Simulation summary

an O vacancy with 2 N in place of 2 O beside it near the interface of amorphous SiO2 on amorphous InGaZnO4 (model 2) (1.3 Å into the amorphous InGaZnO4 from interface 2) was studied in TASK (remark: one site in one model; a metastable level in HSE06; a nearby site is lower; a lower state of another sort isn't counted; the defect moves or rebonds away from this site; includes a wider rearrangement of the stack; an unsure charge correction; a broken-symmetry spin state; the same calculation in HSE06 missed its lab check), where its transition level above valence band of amorphous InGaZnO4 (+5/+4) equals 1.34 eV and its transition level above valence band of amorphous InGaZnO4 (+4/+3) equals 1.10 eV.
an O vacancy decorated with H and F near the interface of amorphous Al$_2$O$_3$ on amorphous InGaZnO$_4$ (at a depth of 5.1 Å in amorphous Al$_2$O$_3$ from interface 1) was studied in TASK (remark: one site in one model; one charge is only metastable; the same calculation in HSE06 missed its lab check), where its transition level above valence band of amorphous InGaZnO4 (+2/+1) equals 4.77 eV and its transition level above valence band of amorphous InGaZnO4 (+2/0) equals 2.58 eV.
Within TASK, zinc substituting for hafnium near the interface of amorphous HfO$_2$ on amorphous InGaZnO$_4$ (distance to interface 2 = 0.5 Å, in a-HfO$_2$, O coordination number 8) (remark: one site in one model; the glass itself may hold the carrier; involves a charge at which the stack's own anions bond to each other; not converged with the cell's size; the same calculation in HSE06 missed its lab check) is found to have a transition level above valence band of amorphous InGaZnO4 (0/-2) of 0.79 eV.